First-principles data

Calculations on a Ga atom (bonded to 4 O; 3.88 Å from the defect) at an O vacancy holding one H (charge +1; as H on metal; the missing O was bonded to 2 Ga and 1 Zn; nearest metals Zn at 2.0 Å, Ga at 2.5 Å, Ga at 3.3 Å, In at 3.6 Å and In at 3.7 Å) in low-density non-crystalline InGaZnO4 (mass density 4.75 g/cm³) with LAK on r²SCAN geometries (remark: such values missed their lab check; a learned potential made the glass; includes a lasting rearrangement of the glass; the sign means little, as η is near 1) yield a quadrupole coupling C_Q of ⁷¹Ga of 21.2 MHz.